Calculated properties

| compound | system | method | remark | result |
|---|---|---|---|---|
| amorphous SiO2 with 4.1 OH per nm² | band of the antisymmetric deformation of CH3 bonded to N (4 modes per cell) at the reacting site after the step O-H* + SiMe3(NMe2) → O-SiMe2(NMe2)* + CH4, 1.5 nm² cell | PBEsol | not checked against measurements; one small patch, and a learned potential made the glass; the product may have lower forms; rough, from few k-points | IR intensity per cell summed over both in-plane directions 84 km/mol |
| otherwise H-covered Si(110) | band of the Si-Si stretch of SiH2 bonded to two Si (mixed with the Si-Si stretch of SiH3 bonded to Si; motion of the slab's own bonds; one mode per cell) at the reacting site after the step Si2H6(g) → Si2H5* + H* (at two bonded surface atoms (bare Si and bare Si)), 1.3 nm² cell | rev-vdW-DF2 | not checked against measurements; the product may have lower forms | infrared intensity I⊥ (per cell, field perpendicular to the surface plane) 0.2 km/mol |